First-principles data

1. Ge3C, (11-20) film, ~7 Å thick: PW91 electron affinity 4.0 eV
2. Al3As2Sb (Imm2), (100) surface, 4.1 Å film: DFT-HSE06 electron affinity 3.4 eV